Calculated properties

Calculations on a (110)-oriented surface of Fe₂CoNi [No. 47] (8.1 Å thick film) with vdW-DF2 yield a magnetic moment of 1.88 μ_B/atom.
Calculations on a (101̄1)-oriented surface of Co₂Cu₂Al [No. 166] (8.8 Å thick film) with PBEsol yield a mean nearest-neighbor separation of 2.387 Å, a distance between the top and bottom atomic planes of the slab of 7.543 Å and a minimum atomic pair distance r_min of 2.323 Å.
With MS-PBEl, we obtain for Au_Pt (4-fold site) in Y₂Pt₃ZnGa₄ [No. 21] (1/9 substitution) (remark: doubtful: it includes the strain energy of another functional's geometry) an energy of substitution of 0.58 eV.
Calculations on Cr substituting for W in a sheet of WMo2S6 (1 in 4) with HSE06 yield a computed largest spacing between adjacent energy levels near the Fermi level of 1.911 eV and a computed highest occupied to lowest unoccupied eigenvalue gap of 1.911 eV.
With mBEEF, we obtain for a (001)-oriented slab of AuAg₄ (thickness ≈ 10 Å, indexed as {100} in the underlying cubic cell, Pd substituted for the outermost Ag) a N(E) within ~0.2 eV of EF of 0.423 states/eV per atom.
Calculations on a neutral Co-on-Si antisite (next to 5 Co, 2 Fe and 6 Si) in FeCo3Si4 [R3] (32-atom cell, from the pure elements) with HSE06 (remark: doubtful: it includes the strain energy of another functional's geometry) yield a ΔEf of 1.08 eV.
Calculations on Ta₅W₂ [No. 166] with PET-OMAD-S (machine-learned potential) yield an average volume per atom of 17.0 A^3/atom.
Calculations on Hf7TaC6N2 [Cm] with r2SCAN yield an a of 5.620 Å, a b lattice parameter of 3.245 Å and a unit-cell parameter c of 21.28 Å.
With r2SCAN, we obtain for RhAuGa3 [C2/m] an a of 8.407 Å, a b lattice parameter of 5.447 Å, a unit-cell parameter c of 8.377 Å, a density ρ of 10.06 g/cm^3, a mean nearest-neighbor separation of 2.544 Å and a conventional-cell β of 118.9 deg.
Calculations on a (100)-oriented surface of CsLi₂Sb [No. 59] (9.5 Å thick film) with HISS+SOC yield a computed band gap Eg of 1.70 eV.
Calculations on a (101̄0)-oriented surface of MgYNi₂Ga₂ [No. 164] (14.4 Å thick film) with vdW-DF2 yield a N(E) within ~0.2 eV of EF of 0.698 states/eV per atom.
With HSE12, we obtain for the (0001) surface of Pt3Al2 [P63/mmc] (6.5 Å film) a computed band gap Eg of 0.00 eV.
With PET-OMat-S (machine-learned potential), we obtain for AgCdGaTe₂Se [No. 9] an average volume per atom of 31.2 A^3/atom.
With PBEsol, we obtain for Sb substituting for Te (site 5 of 5) in Zn8Se3Te5 [P3m1] (1 in 15) an energy of substitution of 1.47 eV.
Calculations on Ge_P (site 1 of 4) in Al₈P₅Sb₃ [No. 38] (1/20 substitution) with r²SCAN+SOC (remark: doubtful: it includes the strain energy of another functional's geometry) yield an energy of substitution of 1.81 eV.
Calculations on the (001) surface of V3W [Cmcm] (8.5 Å film) with PBEsol (remark: doubtful) yield a N(E) within ~0.2 eV of EF of 1.349 states/eV per atom.
With r2SCAN, we obtain for a 2D form of TiCo₂Se₃ [No. 11] (number of layers: 2) a N(E) within ~0.2 eV of EF of 0.293 states/eV per atom, a spin polarisation near the Fermi level of -67.57 % and a maximum spin magnetic moment on a single atom of 1.921 μ_B.
With r2SCAN, we obtain for HfTi2VO8 [Immm] an average volume per atom of 10.8 A^3/atom.
With BLYP, we obtain for the (010) surface of Fe4Co4PtNi [Amm2] (7.2 Å film) a N(E) within ~0.2 eV of EF of 1.124 states/eV per atom, a spin polarisation near the Fermi level of -66.58 % and a maximum spin magnetic moment on a single atom of 2.945 μ_B.
With r²SCAN+rVV10, we obtain for a (112̄0)-oriented surface of Pd₂NiSb₆ [No. 162] (13.2 Å thick film) (remark: doubtful: it includes the strain energy of another functional's geometry) a surface energy σ of 0.90 J m⁻².
With r²SCAN+D4, we obtain for a (001)-oriented surface of AuAl [No. 129] (10.5 Å thick film) a surface energy σ of 1.13 J m⁻².
Calculations on Ba₆Au₃Cu₉ZnAs₁₁ [No. 21] with r2SCAN yield a N(E) within ~0.4 eV of EF of 0.337 states/eV per atom.
With MACE-MPA-0 (machine-learned potential), we obtain for Hᵢ⁰ in MgRhNiIn [No. 216] (32-atom host supercell, chemical potentials taken from the elemental phases) a ΔEf of 0.08 eV.
With PET-OMat-S (machine-learned potential), we obtain for Mn₄Rh₄CoIr₃Si₄ [No. 215] a K0 of 210 GPa.
With SOGGA, we obtain for Ba3SrSn2Te6 [P1] (remark: doubtful: it includes the strain energy of another functional's geometry) a ΔHf of -1.17 eV per atom.
With PBEsol+DMFT, we obtain for a (100)-oriented slab of Co₃Pt₄Ni₂ (around 8 Å in thickness, indices relative to the ordered structure's axes, outermost Pt exchanged for Al) a largest screened d-shell local moment in the paramagnetic phase of 1.702 μ_B and a largest instantaneous d-shell magnetic moment of 1.924 μ_B.
Calculations on Ti₂Au₂AlGa₃ [No. 69] with r2SCAN yield an average volume per atom of 15.8 A^3/atom.
With r²SCAN+rVV10, we obtain for a neutral Cs vacancy in cubic CsCdCl3 [Pm-3m] (35-atom cell, from the pure elements) a ΔEf of 6.42 eV.
With r²SCAN+D3(BJ), we obtain for a 2D form of TaNi₂S₃ [No. 11] (number of layers: 2) a mean nearest-neighbor separation of 2.253 Å, a separation of the outermost nuclei along the surface normal of 8.935 Å and an average spacing between adjacent layers of 5.783 Å.
With HSE06, we obtain for Nb_Ge in stannite copper zinc germanium sulfide (1/5 substitution) a computed largest spacing between adjacent energy levels near the Fermi level of 1.371 eV, a computed highest occupied to lowest unoccupied eigenvalue gap of 1.371 eV, a cell spin magnetic moment of 1 μ_B and a maximum spin magnetic moment on a single atom of 0.651 μ_B. Experimentally, undoped Cu2ZnGeS4 (stannite, I-42m) has a band gap of 2.25 eV (300 K, direct).
With r²SCAN+D3(BJ), we obtain for a (101̄0)-oriented surface of HgZnO₂ [No. 166] (5.5 Å thick film) an ionization potential of 5.17 eV.
With BEEF-vdW, we obtain for Sc₆NiGa₅ [No. 65] a N(E) within ~0.4 eV of EF of 0.691 states/eV per atom.